{"compound": "BaRhPtIn2", "space_group": "P4/nmm", "system": "neutral Rh vacancy, 30-atom cell, from the pure elements", "method": "DFT (LDA)", "remark": "doubtful: it includes the strain energy of another functional's geometry", "ΔEf [eV]": 0.6}
{"compound": "HfGe3O8", "space_group": "C2/m", "system": "neutral O vacancy (site 3 of 3), 36-atom cell, from the pure elements", "method": "MACE-MPA-0 (machine-learned potential)", "ΔEf [eV]": 4.3}